Simulation summary

In the lab, Sr4Ta2O9 (cubic) shows a band gap of 4.81 eV (powder). Within r²SCAN, Sr₄Ta₂O₉ [No. 150] is found to have a calculated band gap of 4.4 eV.

Li₃NiF₆ [No. 12] was studied in r²SCAN+U, where its calculated band gap equals 1.1 eV.